Computed values

| crystal | space group | method | remark | result | lab value |
|---|---|---|---|---|---|
| SnBrCl | Cmmm | r2SCAN | - | theoretical density 3.804 g/cc; average nearest-neighbor distance 2.884 Å; lattice parameter a 9.375 Å; unit-cell parameter b 10.03 Å; lattice parameter c 4.347 Å; average Sn-site bond length (6 nearest neighbors) 2.914 Å | - |
| 3R-WS2 | R3m | GFN1-xTB (tight binding) | doubtful: it relaxed to a cell whose proportions differ from the given one's by over 8% | theoretical electronic band gap 1.8 eV | optical gap 2.07 eV (3R) |